DFT results

ordered CdGa0.5Al0.5SbTe [#6] / r²SCAN+rVV10 / net moment: 0.00 μB per atom
InSnBi2 [#115] / optB88-vdW / net moment: 0.00 μB per atom
HfNbO3N [P21] / r2SCAN meta-GGA / net moment: 0.00 μB per atom
mercuric bromide (HgBr2) [#139] / r2SCAN meta-GGA / net moment: 0.00 μB per atom
Ag2CuPSe4 [Pmn21] / r2SCAN meta-GGA / net moment: 0.00 μB per atom
GePS [#17] / r2SCAN meta-GGA / net moment: 0.00 μB per atom
TiNbMn2Co4 [#123] / r2SCAN meta-GGA / net moment: 1.38 μB per atom
SnGeSi2 [I-42d] / r2SCAN meta-GGA / net moment: 0.00 μB per atom
rosiaite-type lead metaantimonate / r²SCAN+rVV10 / net moment: 0.00 μB per atom
La2ZrS5 [#62] / r²SCAN+rVV10 / net moment: 0.00 μB per atom
NaInSb2 [#29] / r²SCAN+rVV10 / net moment: 0.00 μB per atom
CsDySiS4 [#19] / r²SCAN+rVV10 (remark: 4f moments left out) / net moment: 0.00 μB per atom